First-principles data

Crystal  Symmetry  Case  Method  Remark  Result
NiCeAs  P6̄m2, hexagonal  Sb_As, on 1 of 8 sublattice sites  PBEsol  -  N(E) within ~0.4 eV of E_F 2.777 states/eV per atom; spin polarisation of the electronic states near the Fermi level 41.98 %; cell spin magnetic moment 4.893 μB; maximum local spin moment 0.506 μB
W₅V₃  Im3̄m, cubic  -  r²SCAN-L  -  N(E) within ~0.4 eV of E_F 0.664 states/eV per atom
TaNb3P4  Cm  -  PBEsol  doubtful: the average over energy may be far from the value at the Fermi level itself, and can even change the other way  N(E) within ~0.4 eV of E_F 0.229 states/eV per atom
delta-Sb₂Te  -  Cd_Sb (site 3 of 3), on 1 of 24 sublattice sites  rVV10  -  N(E) within ~0.4 eV of E_F 0.274 states/eV per atom
ordered ScP₀.₅As₀.₅  R3̄m, rhombohedral  neutral Vac_P, supercell of 28 atoms  r²SCAN+D3(BJ)  -  N(E) within ~0.4 eV of E_F 0.213 states/eV per atom
Al₃Cu₂Sr  Cmcm, orthorhombic  neutral Vac_Sr, supercell of 24 atoms  r²SCAN+SOC  -  N(E) within ~0.4 eV of E_F 0.299 states/eV per atom
TiCu7Al5  C2  neutral Al vacancy (next to 6 Al, 7 Cu and 1 Ti), 26-atom cell  HISS  -  N(E) within ~0.4 eV of E_F 0.305 states/eV per atom
PdPtLa₂Mg₄  Amm2, orthorhombic  Y_La (next to 10 Mg and 3 Pd), on 1 of 6 sublattice sites  HISS  -  N(E) within ~0.4 eV of E_F 0.445 states/eV per atom
AlB2-type VB₂  P6/mmm, hexagonal  Cr_V, on 1 of 8 sublattice sites  r2SCAN  -  N(E) within ~0.4 eV of E_F 0.379 states/eV per atom
Ir₄YMg  F4̄3m, cubic  Pt_Ir, doped with 25% platinum  WC  -  N(E) within ~0.4 eV of E_F 0.754 states/eV per atom
Pd₂Ca₂Si  Fdd2, orthorhombic  Ta_Ca, on 1 of 12 sublattice sites  r2SCAN  -  N(E) within ~0.4 eV of E_F 0.471 states/eV per atom
InZnCo₂Ir₂Ti₂  P4̄m2, tetragonal  -  PBEsol  -  N(E) within ~0.4 eV of E_F 0.498 states/eV per atom; spin polarisation of the electronic states near the Fermi level 33.54 %; maximum local spin moment 0.610 μB
NbMoSe3Te  Imm2  -  r²SCAN+D3(BJ)  -  N(E) within ~0.4 eV of E_F 0.472 states/eV per atom
hcp Ru  -  Be_Ru, on 1 of 36 sublattice sites  HSE06  -  N(E) within ~0.4 eV of E_F 0.634 states/eV per atom
BiSc₅Te₄  Immm, orthorhombic  -  r2SCAN  -  N(E) within ~0.4 eV of E_F 0.724 states/eV per atom
ordered Ta₀.₅Nb₀.₅Sn₂  I4/mcm, tetragonal  neutral Nb_Sn, supercell of 24 atoms  PBEsol  -  N(E) within ~0.4 eV of E_F 0.620 states/eV per atom
CdI2-type ZrTe₂  -  Sc_Zr, on 1 of 9 sublattice sites  r²SCAN+D3(BJ)  -  N(E) within ~0.4 eV of E_F 0.213 states/eV per atom
TiScO  P4/nmm, tetragonal  W_Ti, on 1 of 8 sublattice sites  revTPSS  -  N(E) within ~0.4 eV of E_F 0.756 states/eV per atom
PtFe  Pmma, orthorhombic  neutral Vac_Fe, supercell of 32 atoms  TASK  -  N(E) within ~0.4 eV of E_F 0.694 states/eV per atom; spin polarisation of the electronic states near the Fermi level -3.22 %; cell spin magnetic moment 3.241 μB; maximum local spin moment 3.482 μB
Sc6Al2N  Fm-3m  Ga substituting for Al, 1 in 8  LDA  -  N(E) within ~0.4 eV of E_F 0.828 states/eV per atom
Sc₇ZrSi  Fmm2, orthorhombic  -  MS-B86bl  -  N(E) within ~0.4 eV of E_F 1.410 states/eV per atom
Sn₃AgAu₃  R3̄, rhombohedral  -  LDA  -  N(E) within ~0.4 eV of E_F 0.352 states/eV per atom
CoMgK₂H₆  P3̄, trigonal  neutral Kᵢ, supercell of 30 atoms  rev-vdW-DF2  -  N(E) within ~0.4 eV of E_F 0.198 states/eV per atom; spin polarisation of the electronic states near the Fermi level 35.79 %; cell spin magnetic moment 3.831 μB; maximum local spin moment 0.792 μB
RhIr₂Nb  P4/mmm, tetragonal  Ta_Nb, doped with 25% tantalum  PBEsol  doubtful: the k-mesh, or the interpolation on it, may be too coarse  N(E) within ~0.4 eV of E_F 0.450 states/eV per atom
Zr₄C₃P  P6₃/mmc, hexagonal  -  r2SCAN  -  N(E) within ~0.4 eV of E_F 0.193 states/eV per atom
Au₂Ti  I4/mmm, tetragonal  Ta_Ti, on 1 of 9 sublattice sites  rMS-RPBEl  -  N(E) within ~0.4 eV of E_F 0.527 states/eV per atom; spin polarisation of the electronic states near the Fermi level 41.27 %; cell spin magnetic moment 4.608 μB; maximum local spin moment 0.457 μB
FeY₄Ge₈  Pmm2, orthorhombic  neutral Vac_Ge (site 4 of 8), supercell of 26 atoms  PBEsol  -  N(E) within ~0.4 eV of E_F 0.569 states/eV per atom; spin polarisation of the electronic states near the Fermi level -6.84 %; cell spin magnetic moment 1.636 μB; maximum local spin moment 0.755 μB
1T-PdS2  P-3m1  -  vdW-DF-C09  -  N(E) within ~0.4 eV of E_F 0.333 states/eV per atom
W2Ru3Ir3  P-6m2  Hf substituting for W (site 1 of 2), 1 in 6  r2SCAN  -  N(E) within ~0.4 eV of E_F 0.673 states/eV per atom
Pt₄SSe₅Te₂  P3m1, trigonal  P_Se (site 1 of 5), on 1 of 15 sublattice sites  OFR2  -  N(E) within ~0.4 eV of E_F 0.284 states/eV per atom
ordered TaW₀.₅Mo₀.₅  Fm3̄m, cubic  neutral W_Ta, supercell of 32 atoms  r2SCAN  -  N(E) within ~0.4 eV of E_F 0.692 states/eV per atom
NbMo3SSe7  P3m1  -  r²SCAN+rVV10  -  N(E) within ~0.4 eV of E_F 0.208 states/eV per atom